Calculated properties

GaHf$_{5}$S$_{8}$ in C2/m, monoclinic | DFT (r2SCAN) | Fermi-level density of states g(E$_{F}$) in the presence of SOC: 0.52 per eV per atom
Ti$_{2}$Pt$_{2}$Cu in P4/mbm, tetragonal | DFT (r2SCAN) | abs(C$_{Q}$) for Cu: 27.7 MHz | highest NQR transition frequency for Cu: 13.8 MHz
Ca$_{3}$Fe$_{2}$Si$_{4}$O$_{14}$ in C2/c, monoclinic | r2SCAN+U | Fe 3d electron count per atom (filled states): 5.6 | occupied Fe 3d band centre relative to the VBM: -5.99 eV | Si 3p electron count per atom (filled states): 0.9 | occupied Si 3p band centre relative to the VBM: -5.77 eV | O 2p electron count per atom (filled states): 5.2 | occupied O 2p band centre relative to the VBM: -3.82 eV
Cs3InV2Cl9 in C2/m | r2SCAN+U+rVV10 | principal EFG component V$_{zz}$ at the In site: -1.42 ×10²¹ V/m² | (V$_{xx}$ − V$_{yy}$)/V$_{zz}$ at the In site: 0.02 | abs(C$_{Q}$) for In: 26.5 MHz | highest NQR transition frequency for In: 4.42 MHz | principal EFG component V$_{zz}$ at the V site: -3.67 ×10²¹ V/m² | (V$_{xx}$ − V$_{yy}$)/V$_{zz}$ at the V site: 0.18